compound; symmetry; functional; reflectance dip wavelength [nm]; R_min at the reflectivity dip [%]
BaAsF; C2/m; r2SCAN+rVV10; 390; 27
La2Co2Br; P-6m2; r2SCAN; 700; 36
La₂Ag₃In₄Al intermetallic; P4̄m2; r2SCAN; 420; 48
Ca2Ag3Al5; Ibam; r2SCAN; 460; 46